Computed values

Calculations on Zn3Al2 (I4/mmm) with PET-OMAD-S (machine-learned potential) (remark: without LO-TO splitting) yield a highest zone-center phonon frequency of 239 cm⁻¹.

With DFT-r2SCAN, we obtain for SrAgSi3 (Fmm2) a density of states within about 0.4 eV of the Fermi level of 0.235 states/eV per atom.

With DFT (LDA), we obtain for hcp Ru (P63/mmc) a bulk modulus of 373 GPa. As measured, Ru (P63/mmc) has a bulk modulus of 320.8 GPa (hcp).

With DFT-r2SCAN, we obtain for TiCoGe (P-6m2) a lattice constant a of 4.027 Å, a lattice constant c of 2.907 Å, a density of 7.299 g/cm³, a mean distance to the nearest neighbour of 2.464 Å and a mean distance from Co to its 3 nearest neighbours of 2.325 Å.

Calculations on LaNiAl4Ge2 (R-3m) with DFT-HSE06 yield a lowest optical phonon at the zone centre (negative if imaginary) of 82.17 cm⁻¹.

Calculations on Ba2Cu2STeSe (Cm) with DFT-PBEsol (remark: doubtful) yield a mean electron effective mass of 0.54 electron masses.

Calculations on ordered Ba0.5Ca0.5N2 (C2) with DFT-PBEsol yield a lowest optical phonon at the zone centre (negative if imaginary) of 124.2 cm⁻¹.

With DFT-r2SCAN, we obtain for FrGaO2 (I-42d) ((001)-plane biaxial strain: -3.6%, cell clamped out of plane) a static dielectric constant of 13.

With AM05, we obtain for Sc2MnIr2Sn (P-3m1) a net magnetic moment of 0.7 μB per atom.

Calculations on ZrNbCr4 (F-43m) with DFT-HSE06 yield a volume of 14 Å³ per atom.

With HISS, we obtain for NaAgAl2S4 (I-4) (-2% biaxial strain parallel to (001)) (remark: without LO-TO splitting) a highest zone-center phonon frequency of 456 cm⁻¹.

Calculations on Ba2InO3Cl (P4/nmm) with DFT-PBEsol (remark: without LO-TO splitting) yield a highest zone-center phonon frequency of 567 cm⁻¹.

Calculations on HfRh (Cmcm) with DFT-HSE06 yield a calculated band gap of 0.0 eV. As measured, HfRh (phase not stated) has a band gap of 0 eV (a metal, no gap).

Calculations on In5N4Sb (I-4) with DFT-PBEsol yield a lowest optical phonon at the zone centre (negative if imaginary) of 70.00 cm⁻¹.

With DFT-PBEsol, we obtain for PbZn4Se5 (Imm2) a mean electron effective mass of 0.67 electron masses.

Calculations on Pt6Al2B (Fm-3m) with LAK yield a density of states within about 0.2 eV of the Fermi level of 0.439 states/eV per atom.